YIn₅AlN₇ in R3m, #160, under biaxial strain of +1% in the (0001) plane | r2SCAN | lattice constant a: 3.306 angstrom | cell parameter along the c axis: 55.51 angstrom | density: 7.470 g/cm^3 | ⟨dNN⟩: 2.307 angstrom | smallest first-neighbour distance of nitrogen: 2.196 angstrom | first-shell N bond distance (max.): 2.363 angstrom
In₃AlN₃As in Pm, #6, under biaxial strain of -1.2% in the (100) plane | r2SCAN | lattice constant a: 5.918 angstrom | lattice parameter b: 3.625 angstrom | cell parameter along the c axis: 6.204 angstrom | density: 6.095 g/cm^3 | ⟨dNN⟩: 2.085 angstrom | smallest first-neighbour distance of arsenic: 2.365 angstrom
Li in Im-3m | PBEsol | lattice constant a: 3.427 angstrom | density: 0.573 g/cm^3 | ⟨dNN⟩: 2.968 angstrom | shortest interatomic distance involving Li: 2.968 angstrom; vs observed: a = 3.49 Å (bcc), density = 0.53 g/cm³
In₆AlAs₂Sb₅ in Cm, #8 | r2SCAN | lattice constant a: 14.86 angstrom | lattice parameter b: 4.512 angstrom | cell parameter along the c axis: 13.54 angstrom | density: 5.420 g/cm^3 | ⟨dNN⟩: 2.705 angstrom | lattice parameter β (conventional cell): 95.77 degrees